crystal; case; theory; remark; result
amorphous Ga2O3; Ga atom (bonded to 4 O at 1.83 to 1.91 Å), defect-free, quenched sample 2; DFT-r2SCAN; "such values missed their lab check; a learned potential made the glass"; "quadrupole coupling C_Q of ⁷¹Ga 16.1 MHz; field-gradient asymmetry η 0.43"
amorphous InGaZnO4 of low density (5.53 g/cm³); "Ga atom (bonded to 4 O; 2.65 Å from the defect) at interstitial H (charge +1; as a hydroxyl; nearest metals Zn at 2.5 Å, Ga at 2.5 Å, Zn at 2.5 Å, Ga at 2.7 Å and Zn at 3.0 Å)"; HSE06 on r2SCAN geometries; "such values missed their lab check; a learned potential made the glass; the sign means little, as η is near 1"; quadrupole coupling C_Q of ⁷¹Ga 22.2 MHz
amorphous oxide with a metal composition of In:Ga:Zn = 3:1:2; Ga atom (bonded to 5 O at 1.83 to 2.17 Å), non-defective cell, melt-quench realization 4; r2SCAN with semicore states; "such values missed their lab check; a learned potential made the glass"; quadrupole coupling C_Q of ⁷¹Ga -23.4 MHz
amorphous gallium zinc oxide with an atomic Ga:Zn ratio of 2:1; "Ga atom (bonded to 5 O; to 4 O without the defect; 3.61 Å from the defect) at interstitial H (charge -1; as H on metal; nearest metals Zn at 1.7 Å, Zn at 1.8 Å, Zn at 1.9 Å, Ga at 3.1 Å and Ga at 3.5 Å)"; DFT-r2SCAN; "such values missed their lab check; a learned potential made the glass; usually not the lowest form at this charge; includes a lasting rearrangement of the glass; the sign means little, as η is near 1"; "quadrupole coupling C_Q of ⁷¹Ga 15.2 MHz; field-gradient asymmetry η 0.94"
amorphous oxide with a metal composition of In:Ga:Zn = 1:3:2; Ga atom (bonded to 4 O at 1.82 to 1.88 Å), non-defective cell, melt-quench realization 1; r2SCAN with semicore states; "such values missed their lab check; a learned potential made the glass; the sign means little, as η is near 1"; quadrupole coupling C_Q of ⁷¹Ga -16.0 MHz
amorphous oxide with a metal composition of In:Ga:Zn = 2:1:3; "Ga atom (bonded to 4 O; 3.66 Å from the defect) at an O vacancy holding two H (charge +2; as one H on metal and a hydroxyl; the missing O was bonded to 1 In and 3 Zn; nearest metals Zn at 1.7 Å, Zn at 2.2 Å, Zn at 2.2 Å, In at 2.5 Å and Zn at 3.0 Å)"; LAK on r2SCAN geometries; "such values missed their lab check; a learned potential made the glass; the sign means little, as η is near 1"; quadrupole coupling C_Q of ⁷¹Ga -7.9 MHz
amorphous indium gallium oxide with an atomic In:Ga ratio of 1:5; "Ga atom (bonded to 4 O; 3.39 Å from the defect) at an O vacancy (charge +2; the missing O was bonded to 3 Ga; nearest metals Ga at 2.1 Å, Ga at 2.6 Å, Ga at 2.7 Å, Ga at 3.1 Å and Ga at 3.4 Å)"; LAK on r2SCAN geometries; "such values missed their lab check; a learned potential made the glass; includes a lasting rearrangement of the glass"; quadrupole coupling C_Q of ⁷¹Ga 15.5 MHz
amorphous In-Ga-Zn oxide (In:Ga:Zn = 1:2:1); "Ga atom (bonded to 4 O; 3.52 Å from the defect) at an O vacancy (charge 0; the missing O was bonded to 3 Ga; nearest metals Ga at 1.6 Å, Ga at 1.8 Å, Ga at 2.4 Å, Zn at 2.7 Å and Ga at 3.5 Å)"; HSE06 on r2SCAN geometries; "such values missed their lab check; a learned potential made the glass"; quadrupole coupling C_Q of ⁷¹Ga -17.2 MHz
amorphous Ga-Zn oxide (Ga:Zn = 5:1); "Ga atom (bonded to 4 O; to 5 O without the defect; 2.61 Å from the defect) at interstitial H (charge -1; as a hydroxyl; nearest metals Ga at 2.5 Å, Ga at 2.6 Å, Ga at 2.6 Å, Ga at 2.7 Å and Ga at 2.8 Å)"; HSE06 on r2SCAN geometries; "such values missed their lab check; a learned potential made the glass; metals trap two of the electrons, and in HSE06 such forms are almost never as stable as charge +1"; quadrupole coupling C_Q of ⁷¹Ga -21.1 MHz
amorphous oxide with a metal composition of In:Ga:Zn = 1:1:4; "Ga atom (neighbours O at 1.83, 1.83 and 1.85 Å; H at 1.69 Å; nearest metal Zn at 2.91 Å; 1.69 Å from the defect) at an O vacancy holding two H (charge +2; as one H on metal and a hydroxyl; the missing O was bonded to 1 Ga and 2 Zn; nearest metals Ga at 1.8 Å, Zn at 1.9 Å, Zn at 2.9 Å, Ga at 3.3 Å and Zn at 3.4 Å)"; LAK on r2SCAN geometries; "such values missed their lab check; a learned potential made the glass"; "quadrupole coupling C_Q of ⁷¹Ga 11.7 MHz; field-gradient asymmetry η 0.41"
amorphous indium gallium oxide with an atomic In:Ga ratio of 3:1; "Ga atom (bonded to 4 O; 3.69 Å from the defect) at an O vacancy (charge +2; the missing O was bonded to 2 In and 1 Ga; nearest metals In at 2.1 Å, Ga at 2.4 Å, In at 2.8 Å, In at 3.1 Å and In at 3.5 Å)"; HSE06 on r2SCAN geometries; "such values missed their lab check; a learned potential made the glass; includes a lasting rearrangement of the glass; the sign means little, as η is near 1"; quadrupole coupling C_Q of ⁷¹Ga -12.3 MHz
amorphous oxide with a metal composition of In:Ga:Zn = 1:3:6; "Ga atom (with a share of the trapped electrons; neighbours O at 1.84, 1.87 and 1.93 Å; nearest metal Ga at 2.37 Å; 5.21 Å from the defect) at an O vacancy holding one H (charge -1; as H on metal; the missing O was bonded to 1 Ga and 3 Zn; nearest metals Ga at 1.8 Å, Zn at 1.9 Å, Zn at 2.2 Å, Zn at 2.6 Å and Zn at 3.3 Å)"; HSE06 on r2SCAN geometries; "such values missed their lab check; a learned potential made the glass; metals trap two of the electrons, and in HSE06 such forms are almost never as stable as charge +1; the sign means little, as η is near 1"; "quadrupole coupling C_Q of ⁷¹Ga 18.1 MHz; field-gradient asymmetry η 0.95"
amorphous In-Ga oxide (In:Ga = 2:1); "Ga atom (bonded to 5 O; 3.88 Å from the defect) at interstitial H (charge -1; as a hydroxyl; nearest metals Ga at 2.3 Å, In at 2.6 Å, Ga at 2.7 Å, In at 3.0 Å and Ga at 3.5 Å)"; HSE06 on r2SCAN geometries; "such values missed their lab check; a learned potential made the glass; it may ionize in a larger cell; metals trap two of the electrons, and in HSE06 such forms are almost never as stable as charge +1; includes a lasting rearrangement of the glass"; quadrupole coupling C_Q of ⁷¹Ga -25.3 MHz
amorphous oxide with a metal composition of In:Ga:Zn = 10:1:1; "Ga atom (bonded to 4 O; 3.21 Å from the defect) at an O vacancy holding two H (charge +2; as one H on metal and a hydroxyl; the missing O was bonded to 3 In; nearest metals In at 1.8 Å, In at 2.3 Å, In at 2.3 Å, In at 3.2 Å and In at 3.6 Å)"; HSE06 on r2SCAN geometries; "such values missed their lab check; a learned potential made the glass"; quadrupole coupling C_Q of ⁷¹Ga 12.7 MHz
amorphous oxide with a metal composition of In:Ga:Zn = 2:2:1; "Ga atom (bonded to 4 O; 3.47 Å from the defect) at interstitial H (charge -1; as a hydroxyl; nearest metals Zn at 2.4 Å, In at 2.7 Å, In at 2.8 Å, Ga at 2.9 Å and In at 3.1 Å)"; DFT-r2SCAN; "such values missed their lab check; a learned potential made the glass; metals trap two of the electrons, and in HSE06 such forms are almost never as stable as charge +1"; "quadrupole coupling C_Q of ⁷¹Ga -13.7 MHz; field-gradient asymmetry η 0.58"